| Formula | Case | Method | Remark | Mean energy of the Sb p level in the conduction band (above the valence band edge) [eV] | Bottom of the Sb p level in the conduction band (above the valence band edge) [eV] | Top of the Sb p level in the conduction band (above the valence band edge) [eV] | Filling of the Sb p level in the conduction band [%] | Share on Sb of the Sb p level in the conduction band [%] |
|---|---|---|---|---|---|---|---|---|
| β-phase Ga2O3 (C2/m) at a doping level of 3.2×10²¹ cm⁻³ (Sb substituting for 8.33% of the Ga atoms) | periodic array of neutral dopants, site beside 6 O, at the undoped r2SCAN lattice, site symmetry m, no spin-orbit coupling | r2SCAN | not checked against measurements | 6.62 | 5.50 | 8.08 | 0.0 | 32 |